Calculated properties

IrRe₃N in P6₃mc
functional: r2SCAN
B0: 401 GPa